First-principles data

tetragonal In2ZrBr6 (#128) by r²SCAN+rVV10 -> electron density-of-states effective mass 2.5 m_e, effective DOS Nc (T = 300 K) 1e+20 per cm³, energy separation between the two lowest conduction bands 0.00 eV, mh 1.1 m_e, DOS effective mass m*_DOS (holes) 1.9 m_e, VB effective density of states at 300 K 6.8e+19 per cm³
MnSnO3 (Pnma) by r²SCAN+U shifted to the HSE06 gap -> calculated offset of the absorption onset above the band gap 0.62 eV, direct absorption edge (α = 10 μm⁻¹) 4.56 eV, absorption coefficient at 589 nm from direct transitions 0.00 per μm, limiting efficiency of a 0.5-micrometre-thick solar cell based on the direct absorption spectrum 3.5 %